First-principles data

P63/m Ba4Ta2O9(0001) on Fm-3m Na2O(111) / r²SCAN+rVV10 with HSE06 band edges / valence offset (film less substrate) -0.85 eV / conduction offset (film less substrate) 1.16 eV